DFT results

Task: estimate the r²SCAN+rVV10 result for ZnCl2 adsorbed on the hydroxylated (0001) surface of α-Al2O3, with 15.3 bridging OH groups per nm² (adsorbed as the whole molecule, 0.73 per square nanometre).
Answer: net Bader charge on the adsorbate -0.09 e and vacuum level shift on adsorption 1.51 eV

Task: estimate the rev-vdW-DF2 result for hydrogen adatom on CH-precovered iridium (111) (7.8 × 10¹⁴ CH per cm²) (cell cross-section 1.03 nm^2).
Answer: net Bader charge on the adsorbate -0.08 e, work function change on adsorption -0.01 eV and highest harmonic wavenumber of the adsorbate 2091 cm-1

Q: What does r²SCAN+rVV10 give for CH3Cl adsorbed on bare Cu(111) (coverage 1.14 per nm², intact)?
A: The net Bader charge on the adsorbate is 0.02 e and the work function change on adsorption is -0.81 eV.

Q: What does rev-vdW-DF2 give for adsorbed Ni(CH2CHCH2) on Si-terminated NiSi2(111)?
A: The net Bader charge on the adsorbate is -0.72 e, the work function change on adsorption (one adsorbate per 1.15 nm²) is -0.44 eV and the highest harmonic wavenumber of the adsorbate is 3126 cm-1.

Q: What does rev-vdW-DF2 give for Al(CH3) adsorbed on Mo(111)?
A: The net Bader charge on the adsorbate is 0.19 e, the work function change on adsorption (one adsorbate per 1.2 nm²) is -0.19 eV and the highest harmonic wavenumber of the adsorbate is 2936 cm-1.

Task: estimate the r²SCAN+rVV10 result for atomic N adsorbed on Si(100)-(2×1), with one H on each dimer atom (at an adsorbate coverage of 0.85 per square nanometre) (remark: the gap nearly closes, so it's sensitive to the cell and method; a bond of the surface opens).
Answer: net Bader charge on the adsorbate -1.98 e, vacuum level shift on adsorption 0.31 eV and magnitude of the adsorbate's Hirshfeld spin moment 0.38 μB

Q: What does rev-vdW-DF2 give for cyclo[CH2CH2CHCHCH] adsorbed on Si-terminated hexagonal MoSi2(10-11)?
A: The net Bader charge on the adsorbate is -1.76 e, the work function change on adsorption (one adsorbate per 1.07 nm²) is -0.62 eV and the highest harmonic wavenumber of the adsorbate is 2990 cm-1.

Task: estimate the r²SCAN+rVV10 result for SiH3(NMe2) adsorbed on 4H-SiC(0001), with one H on each top Si atom (adsorbed as the whole molecule, 1.02 per square nanometre).
Answer: net Bader charge on the adsorbate -0.01 e and vacuum level shift on adsorption -0.11 eV

Q: What does r²SCAN+rVV10 give for Ti(OiPr)4 adsorbed on bare Co(0001) (adsorbed as the whole molecule, 0.68 per square nanometre)?
A: The net Bader charge on the adsorbate is -0.19 e, the work function change on adsorption is -1.87 eV and the magnitude of the adsorbate's Hirshfeld spin moment is 0.15 μB.

Task: estimate the rev-vdW-DF2 result for HCO on Si-terminated tetragonal WSi2(112).
Answer: net Bader charge on the adsorbate -1.93 e, work function change on adsorption (one adsorbate per 1.24 nm²) -0.06 eV and highest harmonic wavenumber of the adsorbate 2922 cm-1

Q: What does r²SCAN+rVV10 give for Cr(CO)6/α-cristobalite SiO2(101), surface groups: 2.4 OSiMe3 nm⁻² + 2.4 OH nm⁻² (adsorbed as the whole molecule, 0.61 per square nanometre) (remark: one of several forms of this termination)?
A: The net Bader charge on the adsorbate is -0.03 e and the vacuum level shift on adsorption is 0.07 eV.

Task: estimate the rev-vdW-DF2 result for CN-precovered Ru(0001) (2.0 CN per nm²) with adsorbed CH3C(C)CHC(C)CH3 (cell cross-section 1.02 nm^2).
Answer: net Bader charge on the adsorbate -0.88 e, work function change on adsorption -0.87 eV and highest harmonic wavenumber of the adsorbate 3031 cm-1

Task: estimate the r²SCAN+rVV10 result for AlMe2Cl adsorbed on diamond(100)-(2×1), with one H on each dimer atom (coverage 0.99 per nm², intact).
Answer: net Bader charge on the adsorbate -0.01 e and vacuum level shift on adsorption 0.18 eV

Task: estimate the rev-vdW-DF2 result for Ru(CH3C(CH2)C(CH2)CH2) adsorbed on Ru/Si-terminated CsCl-type RuSi(110).
Answer: net Bader charge on the adsorbate -0.34 e, work function change on adsorption (one adsorbate per 0.97 nm²) -0.81 eV and highest harmonic wavenumber of the adsorbate 3098 cm-1

Task: estimate the r²SCAN+rVV10 result for InMe3 adsorbed on Si0.5Ge0.5(100)-(2×1), with one H on each dimer atom (adsorbed as the whole molecule, 0.82 per square nanometre) (remark: one random arrangement of the alloy; at best metastable, as a reacted form is lower in r2SCAN+rVV10).
Answer: net Bader charge on the adsorbate -0.05 e and vacuum level shift on adsorption 0.15 eV

Q: What does r²SCAN+rVV10 give for Sn(NMe2)4 adsorbed on bare MgO(100) (adsorbed as the whole molecule, 0.71 per square nanometre)?
A: The net Bader charge on the adsorbate is -0.27 e and the vacuum level shift on adsorption is -0.06 eV.

Q: What does rev-vdW-DF2 give for adsorbed W(CH3) on W(110)?
A: The net Bader charge on the adsorbate is -0.05 e, the work function change on adsorption (one adsorbate per 1.14 nm²) is -0.12 eV and the highest harmonic wavenumber of the adsorbate is 2983 cm-1.

Task: estimate the rev-vdW-DF2 result for Co(CH2CHCH2)(CO)3 adsorbed on Al/Co-terminated CoAl(110) precovered with 6.3 CH3 per nm² (1.6 nm² cell) (remark: the program warned about an electronic state).
Answer: net Bader charge on the adsorbate -0.03 e, work function change on adsorption -0.02 eV and highest harmonic wavenumber of the adsorbate 3133 cm-1

Q: What does rev-vdW-DF2 give for AlH(CH3)2Cl/RhAl(110) with mixed Al/Rh termination (remark: a bond is so stretched that an adsorbate may be little more than its pieces; some starts fell apart, so it may be short-lived)?
A: The net Bader charge on the adsorbate is -0.01 e, the work function change on adsorption (one adsorbate per 1.01 nm²) is -0.12 eV and the highest harmonic wavenumber of the adsorbate is 3011 cm-1.

Task: estimate the r²SCAN+rVV10 result for ClF3 on AlN(0001) terminated by a 3:1 mix of NH2 and NH3 on the top Al atoms (adsorbed as the whole molecule, 1.00 per square nanometre) (remark: the slab has an unscreened polarization field; at best metastable, as a reacted form is lower in r2SCAN+rVV10).
Answer: net Bader charge on the adsorbate -0.39 e and vacuum level shift on adsorption 1.29 eV

Task: estimate the r²SCAN+rVV10 result for W(CO)6 adsorbed on Ge(100)-(2×1), with one Cl on each dimer atom (coverage 0.78 per nm², intact).
Answer: net Bader charge on the adsorbate -0.03 e and vacuum level shift on adsorption -0.03 eV

Q: What does r²SCAN+rVV10 give for HCOOH(ads) on clean Ta(110) (adsorbed as the whole molecule, 0.81 per square nanometre)?
A: The net Bader charge on the adsorbate is -1.26 e and the work function change on adsorption is -0.77 eV.

Task: estimate the rev-vdW-DF2 result for I adsorbed on the Co/Si-terminated (100) surface of CoSi with 7.7 preadsorbed O atoms per nm² (cell cross-section 1.17 nm^2) (remark: the surface itself rearranges; the layer rearranges into a lower form than its reference; the layer has a lower arrangement that the search missed).
Answer: net Bader charge on the adsorbate -0.25 e, work function change on adsorption -0.23 eV and highest harmonic wavenumber of the adsorbate 129 cm-1

Q: What does r²SCAN+rVV10 give for Ti(NMe2)4 adsorbed on θ-TaN(0001), with a full layer of NH in the places of the next N (coverage 1.12 per nm², intact) (remark: an idealized termination)?
A: The net Bader charge on the adsorbate is 0.00 e and the work function change on adsorption is -0.04 eV.